{"compound": "clean (110) surface of tantalum", "system": "surface Ta atom (bonded to 2 H and 10 Ta, and to C and Si of the adsorbate; 0.2 Å above the adsorbate-free surface's top heavy atom) beside reacted SiHMe3 (split into C3H9Si (on Ta) and H (on Ta)), coverage 0.81 per nm²", "method": "r2SCAN ΔSCF on r2SCAN+rVV10 geometries", "remark": "its lab check passed, but had no case like this; other products may be lower", "E_B(Ta 4f7/2) (E_F = 0, calibrated to one experimental line) [eV]": 22.28, "Ta 4f7/2 binding energy shift relative to the substrate peak [eV]": 0.71, "initial-state component of the Ta 4f7/2 binding energy shift with respect to the substrate line [eV]": 0.78, "core-hole screening contribution to the Ta 4f7/2 BE shift relative to the substrate signal [eV]": -0.07}